Calculated properties

When ordered Sn0.25Ge0.125Si0.625 in Pmm2, #25 is calculated with rev-vdW-DF2, the volume per atom is 24 Å³ per atom. When Nb2PbBaN2O4 in I4mm, #107 is calculated with PBEsol, the volume per atom is 14 Å³ per atom.